HSE03 run on ordered Ge0.25Si0.75 (P-4m2), under 6 GPa finished: computed minimum vertical band gap = 0.966 eV
rVV10 run on PdSiS3 (C2/m) finished: computed minimum vertical band gap = 1.319 eV
DD-RSH-CAM run on Ag2CaGeS4 (I222), ε = +1.5% along [100], all other strain components zero finished: computed minimum vertical band gap = 2.410 eV
HSE06 hybrid DFT run on PbN3Cl (P21/m), +2.4% uniaxial strain along [001] finished: computed minimum vertical band gap = 3.841 eV